1. LaLuO<sub>2</sub>S [No. 156], Ca<sub>La</sub>, +1.5% biaxial strain in the (0001) plane (indexed on the ordered cell), 1 in 7: PBE net spin moment of the cell 1 μB, largest spin moment on one atom 0.164 μB
2. cobalt(II) chloride, Co<sub>Cl</sub><sup>×</sup> in a sheet, 36 atoms per supercell: PW91 net spin moment of the cell 36 μB, largest spin moment on one atom 2.526 μB
3. GeSi<sub>5</sub>N<sub>8</sub> [No. 6], F<sub>i</sub><sup>×</sup>, 28 atoms per supercell: PBE+D3(BJ) (remark: doubtful: the run may have ended in a false, metastable or unconverged electronic or spin state) net spin moment of the cell 0.039 μB, largest spin moment on one atom 0.013 μB
4. stishovite (SiO2) [P42/mnm], Ag substituting for Si, 1 in 8: PBE (remark: doubtful) net spin moment of the cell 0.499 μB, largest spin moment on one atom 0.186 μB
5. thallium bismuth sulfide [No. 166], Bi<sub>Tl</sub><sup>×</sup>, 28 atoms per supercell: PBE (remark: doubtful) net spin moment of the cell 0.245 μB, largest spin moment on one atom 0.052 μB
6. WMo<sub>2</sub>S<sub>6</sub> [No. 8], Bi<sub>Mo</sub> (site 2 of 2), 1 of 6 replaced: LDA (remark: doubtful) net spin moment of the cell 0.000 μB, largest spin moment on one atom 0.000 μB
7. HfZrSiGeO<sub>8</sub> [No. 82], vanadium on the Zr site, 1 of 4 replaced: PBE net spin moment of the cell 1 μB, largest spin moment on one atom 0.901 μB
8. ZnSiO3 [R32], neutral Si vacancy, 40-atom cell: PBEsol (remark: doubtful: the moment doesn't fit the electron count, so bands are partly filled on this k-mesh) net spin moment of the cell 1.847 μB, largest spin moment on one atom 0.218 μB
9. HfZrS4 [P-3m1], As substituting for S (site 2 of 4), 1 in 24: PBE+D3(BJ) (remark: doubtful) net spin moment of the cell 0.121 μB, largest spin moment on one atom 0.024 μB
10. In5AlN6 [P3m1], neutral In vacancy (site 1 of 5), 36-atom cell: r²SCAN+D3(BJ) net spin moment of the cell 3 μB, largest spin moment on one atom 0.674 μB
11. BaSr<sub>2</sub>Ti<sub>3</sub>O<sub>9</sub> [No. 164], vanadium on the Ti site (site 2 of 2), 1 of 6 replaced: PBEsol (remark: doubtful) net spin moment of the cell 0.500 μB, largest spin moment on one atom 0.334 μB
12. RbKH<sub>2</sub> [No. 166], H<sub>i</sub><sup>×</sup>, 28 atoms per supercell: PBE net spin moment of the cell 1 μB, largest spin moment on one atom 0.028 μB
13. Lu<sub>2</sub>Si<sub>4</sub>TaNbO<sub>16</sub> [No. 115], V<sub>Si</sub><sup>×</sup> (site 1 of 3), 24 atoms per supercell: AM05 net spin moment of the cell 2 μB, largest spin moment on one atom 0.587 μB
14. CoTiO3 [R-3], Nb substituting for Ti, 1 in 8: r2SCAN net spin moment of the cell 23 μB, largest spin moment on one atom 2.531 μB
15. InGaN2 [Cm], neutral N interstitial, 36-atom cell: PBEsol net spin moment of the cell 1.074 μB, largest spin moment on one atom 0.286 μB
16. Li<sub>8</sub>BC<sub>7</sub> [No. 12], far configuration: r²SCAN+D3(BJ) net spin moment of the cell 2 μB, largest spin moment on one atom 0.149 μB
17. GeSi2N4 [Imma], neutral Ge vacancy, 28-atom cell: PBEsol (remark: doubtful: the moment doesn't fit the electron count, so bands are partly filled on this k-mesh) net spin moment of the cell 0.802 μB, largest spin moment on one atom 0.085 μB
18. α-gallium(III) oxide [No. 167], V<sub>Ga</sub><sup>×</sup>, 40 atoms per supercell: PBEsol net spin moment of the cell 2.998 μB, largest spin moment on one atom 0.372 μB
19. Mo<sub>4</sub>S<sub>7</sub>Te [No. 6], Fe<sub>Mo</sub> (site 1 of 4), Fe doping level: 25%: PBE+D3(BJ) (remark: doubtful: the moment doesn't fit the electron count, so bands are partly filled on this k-mesh) net spin moment of the cell 1.187 μB, largest spin moment on one atom 1.053 μB
20. MgZn<sub>2</sub>O<sub>3</sub> [No. 146], V<sub>Mg</sub><sup>×</sup> (site 2 of 2), 24 atoms per supercell: r2SCAN net spin moment of the cell 2 μB, largest spin moment on one atom 0.325 μB
21. YTaO4 [C2/m], Hf substituting for Ta, 16.7% Hf: PBE net spin moment of the cell 1.003 μB, largest spin moment on one atom 0.376 μB
22. Pb<sub>2</sub>AlNbO<sub>6</sub> [No. 123], F<sub>O</sub> (next to 2 Al), F doping level: 16.7%: PBE (remark: doubtful) net spin moment of the cell 0.004 μB, largest spin moment on one atom 0.002 μB
23. tricobalt tetroxide [No. 141], In<sub>Co</sub> (6-fold site), 1 of 12 replaced: rSCAN (remark: doubtful: a reported test of magnetic order or of stability may not show what is said of it) net spin moment of the cell 2 μB
24. cadmium(II) chloride [No. 115], In<sub>Cd</sub>, 1 of 8 replaced: r²SCAN+D3(BJ) net spin moment of the cell 1 μB, largest spin moment on one atom 0.251 μB
25. pyrite-type ruthenium ditelluride, Ru<sub>Te</sub><sup>×</sup>, 24 atoms per supercell: PBEsol net spin moment of the cell 1.926 μB, largest spin moment on one atom 0.902 μB
26. CsK<sub>3</sub>Cl<sub>4</sub> [No. 221], V<sub>K</sub><sup>×</sup>, 32 atoms per supercell: PBE net spin moment of the cell 1 μB, largest spin moment on one atom 0.095 μB
27. diamond cubic silicon, V<sub>Si</sub><sup>×</sup>, 32 atoms per supercell: HSE06 (remark: doubtful) net spin moment of the cell 0.500 μB, largest spin moment on one atom 0.042 μB
28. zirconium(IV) sulfide [No. 164], V<sub>S</sub><sup>×</sup>, 27-atom supercell at -4.5% (0001) epitaxial strain: LDA net spin moment of the cell 0.002 μB, largest spin moment on one atom 0.000 μB
29. Ta2O5 [Cmmm], N substituting for O (site 3 of 3), 5% N: PBE net spin moment of the cell 1.001 μB
30. CaTe<sub>2</sub> [No. 205], As<sub>Te</sub>, 1 of 16 replaced: PBE net spin moment of the cell 1 μB, largest spin moment on one atom 0.596 μB
31. In2ScN3 [Cmc21], neutral Sc vacancy, 24-atom cell: HSEsol net spin moment of the cell 3 μB, largest spin moment on one atom 0.655 μB
32. Si<sub>4</sub>C<sub>2</sub>SnGe [No. 6], Bi<sub>Ge</sub>, 1 of 4 replaced: AM05 (remark: doubtful: the moment doesn't fit the electron count, so bands are partly filled on this k-mesh) net spin moment of the cell 0.623 μB, largest spin moment on one atom 0.083 μB